Simulation summary

| Formula | Symmetry | Method | Calculated smallest direct gap [eV] |
|---|---|---|---|
| Pb₂CdSSe₂ | Imm2, No. 44 | HSE12s | 1.598 |